DFT results

compound & space group & method & remark & result \\
\hline
Ca₂ZnGe₂OS₆ & P4̄2₁m, #113 & r²SCAN & - & energy of formation -1.39 eV per atom \\
BaMgBiF & P4/nmm & r²SCAN & - & energy of formation -2.10 eV per atom \\
aluminum-doped 4H-SiC with a doping concentration of 10^18 cm⁻³, grown at 1900 °C and anion share 1 & - & VASP (PBEsol with hybrid band edges) & - & log10 of the holes per cm³ 15.88; acceptor level 0.354 eV; log10 of the compensating charge per cm³ 14.02; log10 of the solubility per cm³ 19.97; supersaturation -1.42 eV \\
LaCuPb (101̄2) surface & P6₃mc, #186 & PET-MAD, on structures that it relaxed and DFT didn't & on the Cu side of (10−12), nearest to Cu & barrier to splitting gaseous N2 by a learned potential, which relaxed the structures 0.13 eV; barrier to splitting adsorbed N2 by a learned potential, which relaxed the structures 1.17 eV; transition-state energy for splitting N2 by a learned potential, which relaxed the structures 0.13 eV; energy of N2's fragments side by side by a learned potential, which relaxed the structures -0.99 eV \\
diamond (C), doped with 10^18.82 cm⁻³ B, grown at 1700 °C with 10^−1 bar of hydrogen, annealed at 700 °C & - & our DFT code (r²SCAN) & hydrogen from H2 or its compound with the anion, whichever gives it the lower chemical potential & log10 of the holes per cm³ 17.59; supersaturation -1.19 eV \\
AcCuGe & P6₃/mmc, #194 & r²SCAN & - & energy of formation -0.68 eV per atom \\
Ag₃Pd/Ag(111) surface at 100 Pa and 150 °C & - & RPBE & - & lowest exchange energy with the second layer -0.19 eV; barrier of O + H 0.69 eV; barrier of OH + H 0.50 eV \\
CsBaI₃ & Cmcm, #63 & HSE06 & - & calculated least direct gap 4.81 eV \\